Simulation summary

crystal & system & method & remark & ¹⁷O quadrupole coupling C_Q (eQV_zz/h) [MHz] & quadrupolar asymmetry parameter η$_{Q}$ \\
\hline
InGaZnO$_{4}$ (amorphous) & O atom (neighbours Ga at 1.88 Å (which has 4 O), Ga at 1.91 Å (4 O), Zn at 2.05 Å (4 O), Zn at 2.23 Å (4 O); 2.73 Å from the defect) at an O vacancy holding two H (charge 0; as two H on metals; the missing O was bonded to 2 Ga and 1 Zn; nearest metals Ga at 1.9 Å, Zn at 2.1 Å, Ga at 2.5 Å, Ga at 3.1 Å and Zn at 3.4 Å) & HSE06 on r2SCAN geometries & such values missed their lab check; a learned potential made the glass & 4.24 & 0.35 \\